Ga5In2P3Sb4 in R3m, rhombohedral
functional: PBEsol
formation energy: -0.16 eV/atom